DFT results

Crystal & Space group & Case & Functional & Exfoliation energy in HSE06+MBD-FI [meV/Å²] \\
\hline
SbAsSeS2 & P21/c & scheme: MBD-FI, parts: layers & HSE06+MBD-FI (on r2SCAN+D4's structures) & 14.9 \\
2H-WS$_{2}$ & - & scheme: MBD-FI, parts: layers & HSE06+MBD-FI (on r2SCAN+rVV10's structures) & 18.7 \\
r-BS & R$\bar{3}$m & scheme: MBD-FI, parts: layers & HSE06+MBD-FI & 12.3 \\
Sn2O3 & R-3 & scheme: MBD-FI, parts: layers & HSE06+MBD-FI (on r2SCAN+rVV10's structures) & 13.4 \\